Calculated properties

When the reaction AlCl3 → AlCl2* + Cl* (dissociative adsorption) on bare α-Al2O3(0001) (1.37 nm² cell) is calculated with ωB97M-V//r2SCAN+rVV10 (remark: not checked against measurements), the ΔE_ads before reaction (negative if bound) is -5.67 eV.

When the reaction O-H* + MoCl5 → O-MoCl4* + HCl at a full inhibitor layer of butylphosphonic acid (bound by BuPO3H2 + OH* → PC4H10O3* + H2O; 4.5 per nm²), less one molecule per cell, on hydroxylated ZrO2(-111) in the monoclinic phase, with 4.5 bridging OH/nm² (1.33 nm² supercell, gas pressure 10 Pa) is calculated with transition-state theory on rev-vdW-DF2//r2SCAN+rVV10 (remark: not checked against measurements; an unconfirmed saddle; the reference layer relaxed to a lower form; with estimated vibrations), the log10 of the surface reaction rate constant relative to the adsorbed state, k in s⁻¹, T = 400 °C is -0.2.